When AgAuHgO4 (P-1) is calculated with HSE12 (remark: doubtful: it includes the strain energy of another functional's geometry), the energy of mixing from Ag2HgO4 and Au2HgO4 in the I41/a structure is -3.175 meV/atom.